DFT results

cubic zinc peroxide; r2SCAN; first moment of the normalized zinc partial phonon density of states 178 cm⁻¹; first moment of the normalized oxygen partial phonon density of states 450 cm⁻¹
ZnNiFeF₆ (No. 102); r2SCAN+U; constant-volume specific heat (Cv, 298 K) 0.653 J/g·K
MgGaAlTe2Se2 (C2); r2SCAN+rVV10 and r2SCAN; mean polar LO phonon energy 33 meV
PrYbS₃ (No. 63), T/K = 600; r2SCAN; frequency ω at which the normalized cumulative κL of 100 nm grains reaches 50% 59 cm⁻¹; frequency ω at which the normalized cumulative κL of 100 nm grains reaches 90% 137 cm⁻¹
Na₂Ho₂B₂TeO₁₀ (No. 14); r2SCAN; RMS atomic displacement (B, a axis, 298 K) 0.069 Å; square root of the b-axis mean-square displacement of B at 298 K 0.079 Å; rms thermal displacement of B atoms parallel to c at 298 K 0.079 Å; RMS atomic displacement (Te, a axis, 298 K) 0.067 Å; square root of the b-axis mean-square displacement of Te at 298 K 0.057 Å; rms thermal displacement of Te atoms parallel to c at 298 K 0.056 Å
SrAgTeF (No. 129), electrons as charge carriers; HSE06 + SOC; maximum PF/τ at 300 K 2.0 ×10¹⁰ W/(m K² s); maximum PF/τ at 600 K 5.4 ×10¹⁰ W/(m K² s); maximum PF/τ at 900 K 9.5 ×10¹⁰ W/(m K² s)
Pb2UTeO8 (P21/c), at 600 K; r2SCAN; frequency ω at which the normalized cumulative κL reaches 50% 42 cm⁻¹; frequency ω at which the normalized cumulative κL reaches 90% 361 cm⁻¹
magnesium orthosilicate (No. 164), valence-band holes; r2SCAN + SOC; thermoelectric power (TEP) at 900 K with doping of 1e+18 per cubic centimetre 811 μV/K; thermoelectric power (TEP) at 900 K with doping of 1e+19 per cubic centimetre 613 μV/K; thermoelectric power (TEP) at 900 K with doping of 1e+20 per cubic centimetre 415 μV/K; thermoelectric power (TEP) at 900 K with doping of 1e+21 per cubic centimetre 221 μV/K
Mg₂TaN₃ (No. 15); r2SCAN; vibrational Helmholtz free energy at 50 K 76 meV/atom; vibrational Helmholtz free energy at 100 K 75 meV/atom; vibrational Helmholtz free energy at 200 K 69 meV/atom; vibrational Helmholtz free energy at 298 K 56 meV/atom; vibrational Helmholtz free energy at 600 K -18 meV/atom; vibrational Helmholtz free energy at 1000 K -170 meV/atom
Ti₂CdC (No. 194); r2SCAN; √⟨u²⟩ per Cartesian component for Ti at 298 K 0.062 Å; √⟨u²⟩ per Cartesian component for Cd at 298 K 0.093 Å; √⟨u²⟩ per Cartesian component for C at 298 K 0.067 Å
Cu₆SnWS₈ (No. 216); r2SCAN + SOC (remark: The undoped crystal's own electrons and holes change the coefficient by 10 μV/K or more up to 10¹⁸ per cm³ at 600 K and up to 10¹⁹ at 900 K, and the second set's often at heavier doping and lower temperature too. Those values hang on the gap, and on giving electrons and holes the same relaxation time. r2SCAN usually makes a gap too narrow. HSE06 gives these bands a gap of 1.60 eV); intrinsic charge-carrier density (ni, 600 K) 3.7e+16 cm^-3; intrinsic charge-carrier density (ni, 900 K) 1.1e+18 cm^-3
CaScPt2 (P4/mmm); r2SCAN; bulk resistivity at room temperature 7.2 micro-ohm cm
wulfenite (lead molybdate), valence-band holes; HSE06 + SOC; thermoelectric power (TEP) at 600 K with doping of 1e+18 per cubic centimetre 755 μV/K; thermoelectric power (TEP) at 600 K with doping of 1e+19 per cubic centimetre 557 μV/K; thermoelectric power (TEP) at 600 K with doping of 1e+20 per cubic centimetre 359 μV/K; thermoelectric power (TEP) at 600 K with doping of 1e+21 per cubic centimetre 166 μV/K
CsLiSeO4 (P31c); r2SCAN; averaged Cs self-IFC 38 N/m; averaged Li self-IFC 64 N/m; averaged Se self-IFC 976 N/m; averaged O self-IFC 260 N/m
HoGaO3 (Pnma), at 600 K; r2SCAN; cubic anharmonic force as a percentage of the harmonic force at classical thermal displacements 20; Γ_4ph as a percentage of Γ_total for heat-carrying phonons 14; percent of lattice heat conduction due to interband phonon tunneling 21
strontium hydride bromide (No. 129), valence-band holes; r2SCAN + SOC; thermoelectric power (TEP) at 900 K with doping of 1e+18 per cubic centimetre 746 μV/K; thermoelectric power (TEP) at 900 K with doping of 1e+19 per cubic centimetre 548 μV/K; thermoelectric power (TEP) at 900 K with doping of 1e+20 per cubic centimetre 355 μV/K; thermoelectric power (TEP) at 900 K with doping of 1e+21 per cubic centimetre 191 μV/K